At the PBE0-D3(BJ)/SMD//B3LYP-D4 level, the aqueous cleavage of the Ti-O bond of Ti(OH)3-OTi(OH)3 (a cluster model of TiO2) by HF with H3O⁺ (3 further explicit waters, etchant at 1 mol/L, its parts already together, a path on which the metal first binds the new group) (remark: this method missed its lab check; includes the metal's uptake of water; the metal may hold too few waters; forms with a further bridge, which can be much lower, were left out) shows a Gibbs energy change ΔG for forming the prereaction complex from the separated reactants at 25 °C of -17.6 kJ/mol, a Gibbs free energy of the intermediate (bond intact, new non-water ligand on the metal) relative to the separated reactants at 25 °C of -58.6 kJ/mol and a Gibbs free energy of the product complex relative to the separated reactants at 25 °C of -20.3 kJ/mol.
According to r2SCAN-D4/SMD//B3LYP-D4, hydrolytic cleavage of the silicon–oxygen bond of the low-k organosilicate model compound Si(CH3)(OH)2-OSiH3 by H3O⁺ in aqueous acid (6 extra explicit H2O, [etchant] = 1 M, associative pathway) (remark: this method missed its lab check; probably too high, as the hydronium must stay beside the bond) has a Gibbs energy change ΔG for forming the prereaction complex from the separated reactants at 25 °C of 8.6 kJ/mol, a Gibbs free energy of the first transition state (Si-O bond formation and H transfer) relative to the separated reactants at 25 °C of 70.3 kJ/mol, a relative Gibbs energy of the intermediate adduct (25 °C, separated reactants taken as zero) of 73.3 kJ/mol, a Gibbs energy at 25 °C of the second transition state, where the silicon–oxygen bond breaks, referenced to infinitely separated reactants of 76.3 kJ/mol and a Gibbs free energy of the product complex relative to the separated reactants at 25 °C of 30.7 kJ/mol.
According to PBE0-D3(BJ)/SMD//B3LYP-D4, the aqueous cleavage of the Si-H bond of Si(SiH3)2(OH)-H (a cluster model of silicon) by water (helped by H3PO4) (3 further explicit waters, etchant at 1 mol/L, associative path) (remark: this method missed its lab check) has a Gibbs energy change ΔG for forming the prereaction complex from the separated reactants at 25 °C of 10.6 kJ/mol, a Gibbs activation energy ΔG‡ of TS1 measured from the separate reactants (2 H transfers with formation of the Si-O bond, 25 °C) of 92.8 kJ/mol, a free energy of intermediate 1 (adduct) at 25 °C with respect to the separated reactants of 84.0 kJ/mol, a Gibbs free energy of the second intermediate (adduct) relative to the separated reactants at 25 °C of 96.3 kJ/mol, a ΔG(TS3) vs. separated reactants, Si–H bond breaking with H transfer, T = 25 °C of 93.0 kJ/mol and a Gibbs free energy of the product complex relative to the separated reactants at 25 °C of -47.7 kJ/mol.
At the r2SCAN-D4/SMD//B3LYP-D4 level, the aqueous cleavage of the Sc-N bond of ScF2(H2O)-NHSc(OH)2(H2O) (a cluster model of ScN) by H3PO4 (3 further explicit waters, etchant at 1 mol/L, a path on which the metal first binds the new group) (remark: this method missed its lab check; includes the metal's uptake of water; the metal may hold too few waters; forms with a further bridge, which can be much lower, were left out) shows a Gibbs energy change ΔG for forming the prereaction complex from the separated reactants at 25 °C of -124.1 kJ/mol, a ΔG‡(TS1) vs. separated reactants (Sc–O formation, 25 °C) of -112.6 kJ/mol, a Gibbs free energy of the intermediate (bond intact, new non-water ligand on the metal) relative to the separated reactants at 25 °C of -149.0 kJ/mol, a ΔG_TS2 (Sc-N breaking + H transfer, T = 25 °C, relative to the free reactants) of -100.0 kJ/mol and a Gibbs free energy of the product complex relative to the separated reactants at 25 °C of -199.7 kJ/mol.
According to ωB97M-V/C-PCM//B3LYP-D4, the OH⁻/N(CH3)4⁺-driven aqueous cleavage of the Si-O bond in the SiO_xN_y model cluster Si(NH2)(OH)2-OSiH3 (reactants plus 3 explicit H2O, preformed etchant complex conc. 1 M, associative mechanism) (remark: this method missed its lab check) has a Gibbs energy change ΔG for forming the prereaction complex from the separated reactants at 25 °C of -20.0 kJ/mol, a ΔG‡(TS1) vs. separated reactants (Si–O formation, 25 °C) of 25.7 kJ/mol, a free energy of intermediate 1 (adduct) at 25 °C with respect to the separated reactants of -1.4 kJ/mol, a relative Gibbs energy of TS2 (hydrogen transfer, 25 °C, separated reactants as zero) of 9.3 kJ/mol, a Gibbs free energy of the second intermediate (adduct) relative to the separated reactants at 25 °C of -6.6 kJ/mol and a free energy of adduct intermediate IM3 with respect to the isolated reactants at 25 °C of -9.7 kJ/mol.
At the ωB97M-V/SMD//B3LYP-D4 level, the aqueous cleavage of the Si-C bond of Si(OH)3-CF3 (a cluster model of a low-k film, as made or after a plasma) by OH⁻ (3 further explicit waters, etchant at 1 mol/L, associative path) (remark: this method missed its lab check) shows a Gibbs energy change ΔG for forming the prereaction complex from the separated reactants at 25 °C of -33.8 kJ/mol, a Gibbs free energy of the first transition state (Si-O bond formation and H transfer) relative to the separated reactants at 25 °C of 16.2 kJ/mol, a relative Gibbs energy of the intermediate adduct (25 °C, separated reactants taken as zero) of -41.2 kJ/mol, a relative free energy of TS2 at 25 °C (Si-C cleavage and H transfer, separated reactants taken as zero) of -1.6 kJ/mol and a Gibbs free energy of the product complex relative to the separated reactants at 25 °C of -127.8 kJ/mol.
According to ωB97M-V/SMD//B3LYP-D4, the aqueous cleavage of the Si-N bond of Si(OSi(OH)3)(OH)2-NHSiH3 (a cluster model of nitride with silica on it) by HF (3 extra explicit H2O, [etchant] = 1 M, associative pathway) (remark: this method missed its lab check) has a Gibbs energy change ΔG for forming the prereaction complex from the separated reactants at 25 °C of 17.0 kJ/mol.
At the LC-ωPBE-D3(BJ)/SMD//B3LYP-D4 level, the aqueous oxidation of the Si-P bond of SiH2(OH)-PH2 (a cluster model of phosphorus-doped silicon) by H2O2 with HCl (nonconcerted oxidation, 3 additional explicit H₂O, 1 M preformed etchant complex) (remark: this method missed its lab check) shows a Gibbs energy change ΔG for forming the prereaction complex from the separated reactants at 25 °C of 17.8 kJ/mol, a Gibbs activation energy ΔG‡ of TS1 measured from the separate reactants (2 H transfers with formation of the Si-O bond, 25 °C) of 54.5 kJ/mol, a relative Gibbs energy of the intermediate adduct (25 °C, separated reactants taken as zero) of 45.8 kJ/mol, a relative Gibbs energy of TS2 at 25 °C (forming P–O, breaking Si–P and O–O, transferring H, separated reactants = 0) of 113.5 kJ/mol and a Gibbs free energy of the product complex relative to the separated reactants at 25 °C of -415.1 kJ/mol.
According to r2SCAN-D4/SMD//B3LYP-D4, the reaction of the OH⁻ anion with Zr(OH)3–OZr(OH)3 (model compound for ZrO2) that cleaves the Zr–O linkage in water (1 M etchant, +2 explicit H2O, hydrolytic cleavage) (remark: this method missed its lab check; includes the metal's uptake of water; the metal may hold too few waters; forms with a further bridge, which can be much lower, were left out) has a Gibbs energy change ΔG for forming the prereaction complex from the separated reactants at 25 °C of -90.7 kJ/mol, a G(TS) − ΣG(isolated reactants) for Zr–O bond cleavage at 25 °C of -48.8 kJ/mol and a Gibbs free energy of the product complex relative to the separated reactants at 25 °C of -60.9 kJ/mol.
According to ωB97M-V/SMD//B3LYP-D4, the aqueous cleavage of the Si-O bond of Si(OH)3-OSi(OH)2F (a cluster model of SiO2) by HF with H3O⁺ (3 further explicit waters, etchant at 1 mol/L, its parts already together, associative path) (remark: this method missed its lab check) has a Gibbs energy change ΔG for forming the prereaction complex from the separated reactants at 25 °C of 28.2 kJ/mol, a Gibbs activation energy ΔG‡ of TS1 measured from the separate reactants (2 H transfers with formation of the Si-F bond, 25 °C) of 59.9 kJ/mol, a free energy of intermediate 1 (adduct) at 25 °C with respect to the separated reactants of 25.1 kJ/mol, a Gibbs free energy of the second intermediate (adduct) relative to the separated reactants at 25 °C of 45.2 kJ/mol and a Gibbs free energy of the product complex relative to the separated reactants at 25 °C of 16.8 kJ/mol.
According to PBE0-D3(BJ)/SMD//B3LYP-D4, Si-Si scission by HF2⁻(aq) (Si model cluster: SiH2(SiH3)-SiH3) (2 extra explicit H2O, [etchant] = 1 M, associative pathway) (remark: this method missed its lab check) has a Gibbs energy change ΔG for forming the prereaction complex from the separated reactants at 25 °C of 29.8 kJ/mol, a ΔG‡(TS1) vs. separated reactants (Si–F formation, 25 °C) of 72.0 kJ/mol, a free energy of intermediate 1 (adduct) at 25 °C with respect to the separated reactants of 65.6 kJ/mol, a Gibbs free energy of the second intermediate (bond cleaved, new group on the central atom) relative to the separated reactants at 25 °C of 101.6 kJ/mol, a Gibbs free energy at 25 °C of the 3rd activated complex (Si-O bond making plus 2 hydrogen transfers) minus that of the isolated reactants of 106.7 kJ/mol and a Gibbs free energy of the product complex relative to the separated reactants at 25 °C of -40.6 kJ/mol.
According to LC-ωPBE-D3(BJ)/SMD//B3LYP-D4, the aqueous cleavage of the Si-N bond of SiF3-NHSiH3 (a cluster model of silicon nitride) by acid hydrolysis with H3O⁺ (1 further explicit water, etchant at 1 mol/L, associative path) (remark: this method missed its lab check; with so few waters the separated reactants lie too high, so the etchant seems too reactive) has a Gibbs energy change ΔG for forming the prereaction complex from the separated reactants at 25 °C of 30.7 kJ/mol, a ΔG‡(TS1) vs. separated reactants (Si–O formation, 25 °C) of 56.7 kJ/mol, a free energy of intermediate 1 (adduct) at 25 °C with respect to the separated reactants of 7.4 kJ/mol, a relative Gibbs energy of TS2 (hydrogen transfer, 25 °C, separated reactants as zero) of 26.9 kJ/mol, a Gibbs free energy of the second intermediate (adduct) relative to the separated reactants at 25 °C of 11.8 kJ/mol and a free-energy change from the separated reactants to the third transition state at 25 °C (breaking of the Si-N bond and transfer of 2 H) of 48.3 kJ/mol.
At the PBE0-D3(BJ)/SMD//B3LYP-D4 level, Si(OH)3-OH(aq) hydrolysis via Si–O scission (associative mechanism, in pure water, 2 extra water molecules treated explicitly) (remark: this method missed its lab check) shows a Gibbs energy change ΔG for forming the prereaction complex from the separated reactants at 25 °C of 9.1 kJ/mol, a relative Gibbs energy of the intermediate adduct (25 °C, separated reactants taken as zero) of 91.2 kJ/mol and a Gibbs free energy of the product complex relative to the separated reactants at 25 °C of 7.5 kJ/mol.
At the ωB97M-V/C-PCM//B3LYP-D4 level, oxidation of the Ge-Ge bond of cluster-model germanium, GeH(GeH3)(OH)-GeH3, by H2O2 with added F⁻ in water (one-step oxidation mechanism, with 3 additional explicit waters, etchant as a preformed complex at 1 M) (remark: this method missed its lab check) shows a Gibbs energy change ΔG for forming the prereaction complex from the separated reactants at 25 °C of 22.9 kJ/mol, a Gibbs energy of the transition state relative to the separated reactants (2 Ge-O bonds form, Ge-Ge breaks, O-O breaks and 3 H transfers, 25 °C) of 141.0 kJ/mol and a Gibbs free energy of the product complex relative to the separated reactants at 25 °C of -349.5 kJ/mol.
At the ωB97M-V/SMD//B3LYP-D4 level, the aqueous cleavage of the Si-O bond of Si(OH)3-OB(OH)3⁻ (a cluster model of borosilicate glass) by HF2⁻ with NH4⁺ (reactants plus 3 explicit H2O, preformed etchant complex conc. 1 M, associative mechanism) (remark: this method missed its lab check) shows a Gibbs energy change ΔG for forming the prereaction complex from the separated reactants at 25 °C of 4.2 kJ/mol, a ΔG‡(TS1) vs. separated reactants (Si–F formation, 25 °C) of 43.3 kJ/mol, a free energy of intermediate 1 (adduct) at 25 °C with respect to the separated reactants of 28.2 kJ/mol, a relative Gibbs energy of TS2 (hydrogen transfer, 25 °C, separated reactants as zero) of 46.5 kJ/mol, a Gibbs free energy of the second intermediate (adduct) relative to the separated reactants at 25 °C of 14.9 kJ/mol and a Gibbs free energy of the product complex relative to the separated reactants at 25 °C of -2.1 kJ/mol.
According to ωB97M-V/C-PCM//B3LYP-D4, the O–O-preserving pathway for Hf–N cleavage by H2O2(aq) in a HfF3-NHHf(OH)3 cluster representing the oxidized surface of hafnium nitride (3 additional explicit water molecules, 1 M etchant, pathway in which the metal first binds the incoming group) (remark: this method missed its lab check; includes the metal's uptake of water; the metal may hold too few waters; forms with a further bridge, which can be much lower, were left out) has a Gibbs energy change ΔG for forming the prereaction complex from the separated reactants at 25 °C of -212.5 kJ/mol, a ΔG‡(TS1) vs. separated reactants (Hf–O formation, 25 °C) of -188.0 kJ/mol, a free-energy difference at 25 °C (first intermediate, with the bond intact and a non-water entering group attached to the metal, minus separated reactants) of -240.9 kJ/mol, a relative Gibbs energy of TS2 (hydrogen transfer, 25 °C, separated reactants as zero) of -238.0 kJ/mol, a ΔG(IM2) relative to isolated reactants (bond unbroken, new metal-bound group other than H₂O, T = 25 °C) of -262.5 kJ/mol and a ΔG(TS3, Hf–N cleavage) vs. separated reactants at 25 °C of -183.6 kJ/mol.
According to r2SCAN-D4/SMD//B3LYP-D4, Si–O bond cleavage by aqueous OH⁻ in the low-k organosilicate cluster model Si(CH3)(OH)2-OSiH3 (no further explicit waters, etchant at 1 mol/L, associative path) (remark: this method missed its lab check; with so few waters the separated reactants lie too high, so the etchant seems too reactive) has a Gibbs energy change ΔG for forming the prereaction complex from the separated reactants at 25 °C of -55.1 kJ/mol, a ΔG‡(TS1) vs. separated reactants (Si–O formation, 25 °C) of 4.9 kJ/mol, a relative Gibbs energy of the intermediate adduct (25 °C, separated reactants taken as zero) of -24.1 kJ/mol, a Gibbs energy at 25 °C of the second transition state, where the silicon–oxygen bond breaks, referenced to infinitely separated reactants of -15.1 kJ/mol and a Gibbs free energy of the product complex relative to the separated reactants at 25 °C of -57.8 kJ/mol.
At the LC-ωPBE-D3(BJ)/SMD//B3LYP-D4 level, Si-Si scission by HF2⁻(aq) (Si model cluster: Si(SiH3)(OH)2-SiH3) (4 extra explicit H2O, [etchant] = 1 M, associative pathway) (remark: this method missed its lab check) shows a Gibbs energy change ΔG for forming the prereaction complex from the separated reactants at 25 °C of 12.7 kJ/mol, a Gibbs free energy of the first transition state (Si-F bond formation and H transfer) relative to the separated reactants at 25 °C of 43.9 kJ/mol, a free energy of intermediate 1 (adduct) at 25 °C with respect to the separated reactants of 31.0 kJ/mol, a Gibbs energy ΔG at 25 °C of transition state 2 (2 hydrogen transfers) referenced to infinitely separated reactants of 43.6 kJ/mol, a Gibbs free energy of the second intermediate (adduct) relative to the separated reactants at 25 °C of 39.4 kJ/mol and a G(TS3) − G(separated reactants), Si–Si breaks, 25 °C of 67.4 kJ/mol.
According to LC-ωPBE-D3(BJ)/SMD//B3LYP-D4, the cleavage by aqueous HF of the Ge–N bond in a GeF3-NH2 cluster modeling the oxidized surface of germanium nitride (3 extra explicit H2O, [etchant] = 1 M, associative pathway) (remark: this method missed its lab check) has a Gibbs energy change ΔG for forming the prereaction complex from the separated reactants at 25 °C of 31.2 kJ/mol, a free energy of intermediate 1 (adduct) at 25 °C with respect to the separated reactants of -19.8 kJ/mol, a Gibbs energy ΔG at 25 °C of transition state 2 (2 hydrogen transfers) referenced to infinitely separated reactants of -18.3 kJ/mol, a Gibbs free energy of the second intermediate (adduct) relative to the separated reactants at 25 °C of -48.5 kJ/mol, a Gibbs energy of the third activated complex (Ge-O bond forming) minus the summed Gibbs energies of the individual reactants at 25 °C of -36.9 kJ/mol and a free energy of adduct intermediate IM3 with respect to the isolated reactants at 25 °C of -97.6 kJ/mol.
At the PBE0-D3(BJ)/SMD//B3LYP-D4 level, the wet-etch step in which aqueous OH⁻ breaks the Si(OH)-Si bond at a Si(111)-like corner of the H-capped Si10 cage (3 extra explicit H2O, [etchant] = 1 M, associative pathway) (remark: this method missed its lab check) shows a Gibbs energy change ΔG for forming the prereaction complex from the separated reactants at 25 °C of -20.5 kJ/mol, a Gibbs free energy of the first transition state (Si-O bond formation and H transfer) relative to the separated reactants at 25 °C of 44.4 kJ/mol, a relative Gibbs energy of the intermediate adduct (25 °C, separated reactants taken as zero) of 12.2 kJ/mol, a ΔG‡ measured from the separated reactants at 25 °C (TS2: Si–Si scission and H transfer) of 33.2 kJ/mol and a Gibbs free energy of the product complex relative to the separated reactants at 25 °C of -58.8 kJ/mol.
At the PBE0-D3(BJ)/SMD//B3LYP-D4 level, the aqueous cleavage of the Si-O bond of Si(NH2)(OH)2-OSiH3 (a cluster model of silicon oxynitride) by F⁻ with NH4⁺ (3 further explicit waters, etchant at 1 mol/L, its parts already together, associative path) (remark: this method missed its lab check) shows a Gibbs energy change ΔG for forming the prereaction complex from the separated reactants at 25 °C of 8.7 kJ/mol, a ΔG‡(TS1) vs. separated reactants (Si–F formation, 25 °C) of 34.8 kJ/mol, a relative Gibbs energy of the intermediate adduct (25 °C, separated reactants taken as zero) of 22.2 kJ/mol, a Gibbs energy at 25 °C of the second transition state, where the silicon–oxygen bond breaks, referenced to infinitely separated reactants of 54.9 kJ/mol and a Gibbs free energy of the product complex relative to the separated reactants at 25 °C of -2.6 kJ/mol.
According to ωB97M-V/SMD//B3LYP-D4, the cleavage of the Ge–Ge bond in the Ge cluster model Ge(GeH3)(OH)2-GeH3 by aqueous OH⁻ (2 extra explicit H2O, [etchant] = 1 M, associative pathway) (remark: this method missed its lab check) has a Gibbs energy change ΔG for forming the prereaction complex from the separated reactants at 25 °C of -1.8 kJ/mol, a ΔG‡(TS1) vs. separated reactants (Ge–O formation, 25 °C) of 26.5 kJ/mol, a free energy of intermediate 1 (adduct) at 25 °C with respect to the separated reactants of 17.9 kJ/mol, a ΔG(TS2, Ge–Ge cleavage) vs. separated reactants at 25 °C of 38.9 kJ/mol, a Gibbs free energy of the second intermediate (bond cleaved, new group on the central atom) relative to the separated reactants at 25 °C of 37.6 kJ/mol and a ΔG(separated reactants → H-transfer TS3) at 25 °C of 60.2 kJ/mol.
At the PBE0-D3(BJ)/SMD//B3LYP-D4 level, the hydrolysis of the Si–Br bond in Si(SiH3)3–Br (a cluster model of halogen-etched silicon) in aqueous solution (1 extra explicit H2O, pure water, associative mechanism) (remark: this method missed its lab check) shows a Gibbs energy change ΔG for forming the prereaction complex from the separated reactants at 25 °C of 26.6 kJ/mol, a ΔG‡(TS1) vs. separated reactants (Si–O formation, 25 °C) of 27.9 kJ/mol, a relative Gibbs energy of the intermediate adduct (25 °C, separated reactants taken as zero) of 26.5 kJ/mol and a Gibbs free energy of the product complex relative to the separated reactants at 25 °C of 25.7 kJ/mol.
At the PBE0-D3(BJ)/SMD//B3LYP-D4 level, the aqueous cleavage of the Si-O bond of Si(OH)3-OSi(OH)2F (a cluster model of SiO2) by HF2⁻ (3 further explicit waters, etchant at 1 mol/L, associative path) (remark: this method missed its lab check) shows a Gibbs energy change ΔG for forming the prereaction complex from the separated reactants at 25 °C of -13.5 kJ/mol, a ΔG‡(TS1) vs. separated reactants (Si–F formation, 25 °C) of 42.0 kJ/mol, a relative Gibbs energy of the intermediate adduct (25 °C, separated reactants taken as zero) of 13.0 kJ/mol, a ΔG_TS2 (Si-O breaking + H transfer, T = 25 °C, relative to the free reactants) of 27.9 kJ/mol and a Gibbs free energy of the product complex relative to the separated reactants at 25 °C of -7.1 kJ/mol.
At the ωB97M-V/C-PCM//B3LYP-D4 level, the silicon nitride wet-etch step in which aqueous H3O⁺ breaks the Si-N bond of the model cluster SiF3-N(SiH3)2 by acid hydrolysis (no further explicit waters, etchant at 1 mol/L, associative path) (remark: this method missed its lab check; with so few waters the separated reactants lie too high, so the etchant seems too reactive) shows a Gibbs energy change ΔG for forming the prereaction complex from the separated reactants at 25 °C of 32.3 kJ/mol, a ΔG‡(TS1) vs. separated reactants (Si–O formation, 25 °C) of 27.1 kJ/mol, a relative Gibbs energy of the intermediate adduct (25 °C, separated reactants taken as zero) of 2.0 kJ/mol, a ΔG_TS2 (Si-N breaking + H transfer, T = 25 °C, relative to the free reactants) of 85.5 kJ/mol and a Gibbs free energy of the product complex relative to the separated reactants at 25 °C of -67.4 kJ/mol.
At the LC-ωPBE-D3(BJ)/SMD//B3LYP-D4 level, Si–Si bond oxidation by H2O2 in the presence of NH3 in water (SiH(OH)2-SiH3 cluster model of Si) (nonconcerted oxidation, 3 additional explicit H₂O, 1 M preformed etchant complex) (remark: this method missed its lab check) shows a Gibbs energy change ΔG for forming the prereaction complex from the separated reactants at 25 °C of 21.4 kJ/mol, a ΔG‡(TS1) vs. separated reactants (Si–O formation, 25 °C) of 46.6 kJ/mol, a relative Gibbs energy of the intermediate adduct (25 °C, separated reactants taken as zero) of 34.2 kJ/mol, a relative Gibbs energy of TS2 at 25 °C (forming Si–O, breaking Si–Si and O–O, 2 H transfers, separated reactants = 0) of 65.1 kJ/mol and a Gibbs free energy of the product complex relative to the separated reactants at 25 °C of -524.3 kJ/mol.
At the DLPNO-CCSD(T)/CBS//B3LYP-D4 plus ωB97M-V/SMD solvation level, the aqueous cleavage of the Si-C bond of SiF3-C2H5 (a cluster model of a low-k film, as made or after a plasma) by HF2⁻ (3 further explicit waters, etchant at 1 mol/L, associative path) (remark: this method missed its lab check) shows a Gibbs energy change ΔG for forming the prereaction complex from the separated reactants at 25 °C of 29.1 kJ/mol, a ΔG‡(TS1) vs. separated reactants (Si–F formation, 25 °C) of 36.1 kJ/mol, a free energy of intermediate 1 (adduct) at 25 °C with respect to the separated reactants of 10.2 kJ/mol, a free energy of the second transition state (Si–F bond formation and hydrogen transfer) with respect to the isolated reactants at 25 °C of 47.1 kJ/mol, a Gibbs free energy of the second intermediate (adduct) relative to the separated reactants at 25 °C of 46.0 kJ/mol and a free energy of transition state 3 relative to the isolated reactants, Si-C rupture and H transfer, 25 °C of 123.4 kJ/mol.
According to ωB97M-V/C-PCM//B3LYP-D4, wet-chemical scission of the germanium silicate model compound GeF3–OSi(OH)3 at its Ge–O bond by aqueous H2O2 along a pathway that conserves the O–O bond (3 extra explicit H2O, [etchant] = 1 M, associative pathway) (remark: this method missed its lab check) has a Gibbs energy change ΔG for forming the prereaction complex from the separated reactants at 25 °C of 26.8 kJ/mol, a free energy of intermediate 1 (adduct) at 25 °C with respect to the separated reactants of -13.1 kJ/mol, a Gibbs energy of the Ge–O bond-forming transition state (TS2) at 25 °C measured from the reactants at infinite separation of -11.8 kJ/mol, a Gibbs free energy of the second intermediate (adduct) relative to the separated reactants at 25 °C of -31.0 kJ/mol, a Gibbs free energy of TS3 (2 H transfers) relative to the separated reactants at 25 °C of -7.4 kJ/mol and a free energy of adduct intermediate IM3 with respect to the isolated reactants at 25 °C of -20.7 kJ/mol.
At the ωB97M-V/C-PCM//B3LYP-D4 level, Si–C bond cleavage in the SiC or SiCO cluster model Si(OH)3-CH2Si(OH)3 by F⁻ in aqueous solution (3 extra explicit H2O, [etchant] = 1 M, associative pathway) (remark: this method missed its lab check) shows a Gibbs energy change ΔG for forming the prereaction complex from the separated reactants at 25 °C of 2.8 kJ/mol, a ΔG‡(TS1) vs. separated reactants (Si–F formation, 25 °C) of 35.1 kJ/mol, a relative Gibbs energy of the intermediate adduct (25 °C, separated reactants taken as zero) of 30.9 kJ/mol, a relative free energy of TS2 at 25 °C (Si-C cleavage and H transfer, separated reactants taken as zero) of 115.9 kJ/mol and a Gibbs free energy of the product complex relative to the separated reactants at 25 °C of -78.3 kJ/mol.
According to LC-ωPBE-D3(BJ)/SMD//B3LYP-D4, the aqueous cleavage of the Si-N bond of Si(OH)3-NHSiH3 (a cluster model of silicon nitride) by F⁻ (2 further explicit waters, etchant at 1 mol/L, associative path) (remark: this method missed its lab check) has a Gibbs energy change ΔG for forming the prereaction complex from the separated reactants at 25 °C of 4.8 kJ/mol, a ΔG‡(TS1) vs. separated reactants (Si–F formation, 25 °C) of 21.1 kJ/mol, a free energy of intermediate 1 (adduct) at 25 °C with respect to the separated reactants of 18.9 kJ/mol, a relative Gibbs energy of TS2 (hydrogen transfer, 25 °C, separated reactants as zero) of 53.3 kJ/mol, a Gibbs free energy of the second intermediate (adduct) relative to the separated reactants at 25 °C of 55.2 kJ/mol and a free energy of adduct intermediate IM3 with respect to the isolated reactants at 25 °C of 40.4 kJ/mol.
According to r2SCAN-D4/SMD//B3LYP-D4, the aqueous oxidation of the Si-Si bond of SiF3-SiH2BH3⁻ (a cluster model of boron-doped silicon) by HO2⁻ (stepwise oxidative pathway, 1 M etchant, 3 added explicit waters) (remark: this method missed its lab check; continuum solvation is poor at so high a charge) has a Gibbs energy change ΔG for forming the prereaction complex from the separated reactants at 25 °C of 21.5 kJ/mol, a relative Gibbs energy of the intermediate adduct (25 °C, separated reactants taken as zero) of -22.1 kJ/mol, a Gibbs free energy of TS2 (Si–O formation, Si–Si and O–O cleavage, H transfer) relative to the separated reactants at 25 °C of -21.2 kJ/mol and a Gibbs free energy of the product complex relative to the separated reactants at 25 °C of -563.3 kJ/mol.
At the LC-ωPBE-D3(BJ)/SMD//B3LYP-D4 level, Si-O bond cleavage in SiF3-OSiH3 by H2O(aq) aided by AcOH, with SiF3-OSiH3 as a model cluster for SiO2 (3 extra explicit H2O, [etchant] = 1 M, associative pathway) (remark: this method missed its lab check) shows a Gibbs energy change ΔG for forming the prereaction complex from the separated reactants at 25 °C of 27.5 kJ/mol, a free energy of intermediate 1 (adduct) at 25 °C with respect to the separated reactants of 11.1 kJ/mol, a Gibbs energy of the Si–O bond-forming transition state (TS2) at 25 °C measured from the reactants at infinite separation of 27.8 kJ/mol, a Gibbs free energy of the second intermediate (adduct) relative to the separated reactants at 25 °C of 2.2 kJ/mol, a Gibbs free energy of TS3 (2 H transfers) relative to the separated reactants at 25 °C of 15.9 kJ/mol and a free energy of adduct intermediate IM3 with respect to the isolated reactants at 25 °C of 15.3 kJ/mol.